{"compound": "Ba3In2O5Te", "space_group": "P4/mmm", "method": "DFT-r2SCAN", "atomic volume [Å³/atom]": 19.8}
{"compound": "Na3Mn2Cl8", "space_group": "P-1", "method": "r2SCAN+U+rVV10", "atomic volume [Å³/atom]": 22.9}